DFT results

initially bare CoSi2(111), ending in a Si-Co-Si trilayer, after adsorbing 12.8 H per nm², 1.10 nm² cell / r2SCAN+rVV10 (remark: from a provisional projection) / mean H-Co ICOHP (added H bonded to 1 Co and 1 Si): -1.61 eV / mean H-Co bond order ICOBI (added H bonded to 1 Co and 1 Si): 0.23 / mean H-Si ICOHP (added H bonded to 1 Co and 1 Si): -3.80 eV / mean H-Si bond order ICOBI (added H bonded to 1 Co and 1 Si): 0.48